Simulation summary

| formula | space group | theory | remark | net magnetization [μ_B/atom] |
|---|---|---|---|---|
| La$_{12}$CuIr$_{5}$O$_{36}$ | P$\bar{1}$ | r2SCAN | the magnetic order is undecided | 0.00 |
| Cu$_{11}$Cd$_{6}$Sn$_{5}$RuSiTe$_{18}$Se$_{6}$ | P1 | r²SCAN+rVV10 | - | 0.00 |
| Na$_{2}$Mo$_{3}$Te$_{4}$ | P$\bar{1}$ | r²SCAN+rVV10 | - | 0.00 |
| KMgTeCl | P21/c | r²SCAN+rVV10 | - | 0.00 |
| InHf4S8 | F-43m | r2SCAN | - | 0.00 |
| KIn$_{3}$Ta$_{3}$WO$_{12}$ | Cm | r2SCAN | - | 0.01 |
| V$_{7}$S$_{8}$ | P$\bar{1}$ | r2SCAN | - | 0.00 |
| CaNi3O6 | P63/m | r²SCAN+U+rVV10 | - | 0.00 |
| Li$_{3}$Ti$_{3}$Ta$_{5}$Ir$_{8}$Si$_{8}$ | R3m | r2SCAN | - | 0.00 |
| aluminium selenide (Al$_{2}$Se$_{3}$) | Cc | r²SCAN+rVV10 | - | 0.00 |
| Cu$_{5}$TeS$_{3}$ | R3m | r2SCAN | - | 0.00 |
| Mg17Zn5Ga2Se24 | Pm | r2SCAN | - | 0.00 |